Simulation summary

Within GGA-PBEsol, Cd5NiTi2 (I4/mmm) is found to have an elastic tensor component C33 of 131.9 GPa, an elastic tensor component C44 of 65.86 GPa, a ν_VRH of 0.333, a vL (polycrystal) of 4.260 km/s, a polycrystalline shear wave velocity of 2.134 km/s and a ΘD (elastic) of 274.7 K.
Lu2O2Sb (I4/mmm) was studied in GGA-PBEsol, where its elastic tensor component C33 equals 135.2 GPa, its elastic tensor component C44 equals 24.51 GPa, its ν_VRH equals 0.298, its vL (polycrystal) equals 3.817 km/s, its polycrystalline shear wave velocity equals 2.047 km/s and its ΘD (elastic) equals 259.8 K.
HfZr7C4P (R3m) was studied in r²SCAN, where its elastic tensor component C33 equals 210.6 GPa, its elastic tensor component C44 equals 68.24 GPa, its ν_VRH equals 0.232, its vL (polycrystal) equals 6.220 km/s, its polycrystalline shear wave velocity equals 3.672 km/s and its ΘD (elastic) equals 468.9 K.
KVSe2 (P63/mmc) was studied in GGA-PBEsol, where its elastic tensor component C33 equals 139.5 GPa, its elastic tensor component C44 equals 39.16 GPa, its ν_VRH equals 0.229, its vL (polycrystal) equals 4.825 km/s, its polycrystalline shear wave velocity equals 2.860 km/s and its ΘD (elastic) equals 343.3 K.
Within r²SCAN, Al4As5In2P (P3m1) (at the lattice parameters of Ga2Al4As5P) is found to have an elastic tensor component C33 of 183.7 GPa, an elastic tensor component C44 of 29.66 GPa, a ν_VRH of 0.328, a vL (polycrystal) of 5.668 km/s, a polycrystalline shear wave velocity of 2.867 km/s and a ΘD (elastic) of 339.4 K.
carborundum (I-4) was studied in GGA-PBEsol, where its elastic tensor component C33 equals 380.2 GPa, its elastic tensor component C44 equals 182.5 GPa, its ν_VRH equals 0.198, its Vickers hardness (empirical model) equals 22.63 GPa, its vL (polycrystal) equals 11.32 km/s and its polycrystalline shear wave velocity equals 6.946 km/s. When SiC (alpha, P63mc) is measured, the Knoop hardness is 2480 kgf/mm², or 24.32 GPa (abrasive grade, about 98% SiC). When SiC (phase not stated) is measured, the Poisson's ratio is 0.16 (ceramic, hot pressed), the longitudinal speed of sound is 13.06 km/s (approximate) and the transverse speed of sound is 7700 m/s (ceramic, hot-pressed).
Ta5V4W (P4/mmm) was studied in r²SCAN, where its elastic tensor component C33 equals 305.5 GPa, its elastic tensor component C44 equals 46.73 GPa, its ν_VRH equals 0.375, its vL (polycrystal) equals 4.572 km/s, its polycrystalline shear wave velocity equals 2.044 km/s and its ΘD (elastic) equals 272.7 K.
Within HSEsol, C2InSnTa4 (P-6m2) is found to have an elastic tensor component C33 of 325.2 GPa, an elastic tensor component C44 of 122.7 GPa, a ν_VRH of 0.273, a vL (polycrystal) of 5.085 km/s, a polycrystalline shear wave velocity of 2.843 km/s and a ΘD (elastic) of 380.4 K.